{"compound": "CoNiW2Sb4", "space_group": "P-3m1", "method": "DFT-HSE06", "bulk modulus [GPa]": 155}
{"compound": "RhCu7 intermetallic", "space_group": "P4/mmm, No. 123", "method": "DFT-PBEsol", "bulk modulus [GPa]": 181}
{"compound": "Au3Sn6Bi2Sb (gold tin bismuth antimonide)", "space_group": "C2/m, No. 12", "method": "PET-OMat-S (machine-learned potential)", "bulk modulus [GPa]": 56}
{"compound": "TaCrIr10", "space_group": "C2/m", "method": "SevenNet-0 (machine-learned potential)", "bulk modulus [GPa]": 311}
{"compound": "Nb2CSb MAX phase", "space_group": "P63/mmc, No. 194", "method": "DFT-HSE06", "bulk modulus [GPa]": 191}
{"compound": "Zn4Pt2InAl intermetallic", "space_group": "P-6m2, No. 187", "method": "PET-OMAD-S (machine-learned potential)", "bulk modulus [GPa]": 122}
{"compound": "RuTiCN", "space_group": "R-3m, No. 166", "method": "PET-OMAD-S (machine-learned potential)", "bulk modulus [GPa]": 259}
{"compound": "NaRhSe2 (sodium rhodium selenide)", "space_group": "R-3m, No. 166", "method": "DFT-PBEsol", "bulk modulus [GPa]": 58}
{"compound": "CaSc3 intermetallic", "space_group": "P-6m2, No. 187", "method": "PET-OMAD-S (machine-learned potential)", "bulk modulus [GPa]": 39}
{"compound": "Mg3AuAg2", "space_group": "P4/mmm", "method": "DFT-PBEsol", "bulk modulus [GPa]": 79}
{"compound": "Ba2SeH2", "space_group": "P-3m1, No. 164", "method": "MACE-MPA-0 (machine-learned potential)", "bulk modulus [GPa]": 35}
{"compound": "CdZnBeS2Se", "space_group": "P21, No. 4", "method": "PET-OMAD-S (machine-learned potential)", "bulk modulus [GPa]": 71}
{"compound": "HfTaNb2C4", "space_group": "Cmmm", "method": "DFT-PBEsol", "bulk modulus [GPa]": 309}
{"compound": "ZrSHCl", "space_group": "R3m, No. 160", "method": "DFT (LDA)", "bulk modulus [GPa]": 55}
{"compound": "Be6Te5O", "space_group": "P31m, No. 157", "method": "DFT (LDA)", "bulk modulus [GPa]": 76}
{"compound": "ZnBa2NAs", "space_group": "P21/m, No. 11", "method": "DFT-PBEsol", "bulk modulus [GPa]": 47}